{"formula": "orthorhombic SnO", "sg": "No. 62", "case": "sheet, 3-layer stack", "xc": "HSE06 hybrid DFT", "ionization energy [eV]": 5.55, "lab value": "SnO (P4/nmm): ionisation energy 4.65 eV (film, p-type, measured in air, photoelectron spectroscopy in air)"}
{"formula": "chalcopyrite ZnSnAs2", "sg": "No. 122", "case": "(110) slab, film 6.2 angstroms in thickness", "xc": "optB88-vdW", "ionization energy [eV]": 4.93}
{"formula": "2H-SnS2", "sg": "P-3m1", "case": "sheet, 1 layer", "xc": "DFT-LDA", "ionization energy [eV]": 6.92, "lab value": "SnS2 (P-3m1): ionisation energy 6.44 eV (single crystal, 300 K, slight surface contamination, possible band bending, XPS)"}
{"formula": "Bi2BrCl2I3", "case": "sheet", "xc": "revPBE+D3(BJ)", "remark": "doubtful", "ionization energy [eV]": 6.72}
{"formula": "Ga2SeS", "sg": "P3m1", "case": "sheet, 3 layers", "xc": "PBE+D3", "remark": "doubtful", "ionization energy [eV]": 5.74}
{"formula": "LuF3", "sg": "P-3m1", "case": "(11-20) surface, 3.9 Å film", "xc": "GGA-PBEsol", "ionization energy [eV]": 8.78}
{"formula": "sinoite (Si2N2O)", "case": "(110) slab, film 4.7 angstroms in thickness", "xc": "PBE+D3(BJ)", "ionization energy [eV]": 6.79}
{"formula": "MgSiO3 ilmenite", "case": "(11-20) slab, film 9.4 angstroms in thickness", "xc": "r2SCAN meta-GGA", "ionization energy [eV]": 6.96}
{"formula": "gamma-TaNO", "case": "(001) slab, film 6.4 angstroms in thickness", "xc": "GGA-PBE", "ionization energy [eV]": 6.06}
{"formula": "thortveitite-type Sc2Si2O7", "case": "(110) slab, film 10.2 angstroms in thickness", "xc": "GGA-PBE", "ionization energy [eV]": 7.17}
{"formula": "trigonal InAlPAs", "sg": "No. 156", "case": "(11-20) slab, film 10.3 angstroms in thickness", "xc": "RPBE", "ionization energy [eV]": 5.14}
{"formula": "InSb", "case": "(110) film, thickness ≈ 9 Å, As substituted for the outermost Sb", "xc": "GGA-PBEsol", "ionization energy [eV]": 4.72}
{"formula": "HfSe2", "sg": "P21/c", "case": "(001) surface, 9.9 Å film", "xc": "r2SCAN meta-GGA", "ionization energy [eV]": 5.54}
{"formula": "rhombohedral InAl4P3As2", "sg": "No. 160", "case": "(11-20) slab, film 4.0 angstroms in thickness", "xc": "GGA-PBE", "ionization energy [eV]": 5.75}
{"formula": "trigonal HgCdSTe", "sg": "No. 156", "case": "(11-20) slab, film 6.6 angstroms in thickness", "xc": "GGA-PBEsol", "ionization energy [eV]": 5.58}
{"formula": "rhombohedral SnBiSbTe4", "sg": "No. 160", "case": "sheet, 1 monolayer", "xc": "WC", "remark": "doubtful", "ionization energy [eV]": 5.04}
{"formula": "orthorhombic HfSnO4", "sg": "No. 65", "case": "(010) slab, film 13.6 angstroms in thickness", "xc": "GGA-PBEsol", "ionization energy [eV]": 7.36}
{"formula": "HfTiO4", "sg": "I41/amd", "case": "(110) surface, 9.5 Å film", "xc": "DFT-LDA", "ionization energy [eV]": 7.65}
{"formula": "cubic Na2O", "sg": "No. 225", "case": "(111) slab, film 9.6 angstroms in thickness", "xc": "HSE06@PBE", "ionization energy [eV]": 4.34}
{"formula": "rhombohedral ordered CaSe0.5Te0.5", "sg": "No. 160", "case": "(11-20) slab, film 4.7 angstroms in thickness", "xc": "HSE06@PBE", "ionization energy [eV]": 5.87}
{"formula": "orthorhombic In3PAs2", "sg": "No. 44", "case": "(100) slab, film 6.4 angstroms in thickness", "xc": "HSE06 hybrid DFT", "ionization energy [eV]": 5.37}
{"formula": "monoclinic ordered Ga0.5Al0.5As", "sg": "No. 8", "case": "(010) slab, film 10.0 angstroms in thickness", "xc": "GGA-PBEsol", "ionization energy [eV]": 5.31}
{"formula": "CdSbSe3", "case": "neutral Se monovacancy (V_Se) in a sheet, 30-atom host supercell", "xc": "GGA-PBEsol", "remark": "doubtful", "ionization energy [eV]": 5.63}
{"formula": "scheelite-type YVO4", "case": "(001) slab, film 11.1 angstroms in thickness", "xc": "GGA-PBEsol", "ionization energy [eV]": 7.28}